MoF₆* + SiCl₃* → MoF₅* + SiCl₃F* step on the (110) surface of Mo₅Si₃ with Si termination / rev-vdW-DF2 (remark: further bonds break past the saddle) / Mo-F bond length in the transition state (breaking bond) 3.90 angstrom / forming F-Si bond distance at the TS 2.30 angstrom / magnitude of the imaginary frequency at the transition state in the rigid-slab approximation 104 1/cm / net Bader charge on the adsorbate in the activated complex -1.50 e / zero-point energy correction to the forward activation energy -0.01 eV